Computed values

1. WF6 on trimethylsilylated α-cristobalite SiO2(101) (2.4 OSiMe3 and 2.4 OH per nm²), 0.61 intact molecules per nm²: HSE06-D3//r2SCAN+rVV10 (remark: not checked against measurements; one of several forms of this termination) adsorbate binding energy E_b (more negative = stronger binding) -0.37 eV
2. low-density non-crystalline InGaZnO4 (mass density 5.53 g/cm³), O atom (neighbours Zn at 2.03 Å (which has 4 O), In at 2.12 Å (5 O), Zn at 2.15 Å (5 O), In at 2.16 Å (6 O); 4.91 Å from the defect) at an O vacancy (charge +1; the missing O was bonded to 1 Ga and 2 Zn; nearest metals Ga at 1.8 Å, Zn at 1.9 Å, Zn at 2.2 Å, Zn at 3.2 Å and Zn at 3.5 Å): HSE06 on r2SCAN geometries (remark: a learned potential made the glass; this form is never the stable one in HSE06) spin-up minus spin-down s-electron count in the atomic PAW sphere 0.009 electrons, p component of the local spin magnetization in the PAW sphere 0.081 electrons
3. cubic ruthenium in Fm-3m, no. 225, Ru-site Pt at the (111) ISF: r2SCAN (VASP) (remark: not checked against measurements) E_seg at the site nearest the fault plane, negative for binding 0.450 eV, segregation energy at the lowest-energy site near the fault (negative = bound) -0.028 eV
4. otherwise clean Si(001)-2×1 under +3.0% in-plane strain, reaction H* + H* → H2(g) (recombinative desorption) at the two atoms of one dimer (Si-H and Si-H), cell cross-section 2.51 nm² parallel to the surface: RPBE//r2SCAN+rVV10 (remark: not checked against measurements) reaction energy to the separated products 1.77 eV, pre-desorption reaction energy (to adsorbed products) 1.78 eV, desorption energy of the gas-phase product -0.01 eV
5. gaseous C10H15 (SMILES C[C](C)C1=CC=C(C)CC1): ωB97M-V//ωB97X-D3(BJ) (remark: not checked against measurements) adiabatic ionisation energy 6.07 eV
6. monoclinic hafnia, point defect Ni_i, charge +1, spin 1/2, about Ci symmetry, nucleus: Hf with 7 O at 2.04 to 2.25 Å, 3.78 Å from the atom with the most spin, mean of 2 alike: DD-PBE0 on HSE06 geometries ∫(ρ↑ − ρ↓) dV over the atom's Voronoi cell 0.002 electrons
7. reaction HMe-amd* → Me-amd* + H* on Al-terminated RuAl(100), HMe-amd: N,N'-dimethylacetamidine, Me-amd: N,N'-dimethylacetamidinate: harmonic transition-state theory on rev-vdW-DF2 (remark: this method missed its lab check on barriers) base-10 logarithm of the forward reaction rate constant in s⁻¹ at 200 °C 6.3, base-10 logarithm of the forward reaction rate constant in s⁻¹ at 300 °C 7.7, base-10 logarithm of the forward reaction rate constant in s⁻¹ at 400 °C 8.7, lg(k_rev/s⁻¹) at 300 °C, site-normalised, unit coverages -0.6, log10 of the reactive sticking coefficient at 300 °C 0.0
8. Zn substituting for one Mo atom 0.7 Å beneath the stepped Mo(321) surface: RPBE on rescaled rev-vdW-DF2 geometries (remark: the same calculation in rev-vdW-DF2 missed its lab check on pure metals) substitution energy of Zn for Mo relative to bulk Zn and bulk Mo -0.43 eV, segregation energy E_seg with respect to the same type of site at a depth of 4.0 Å (negative if this site is favoured) -1.00 eV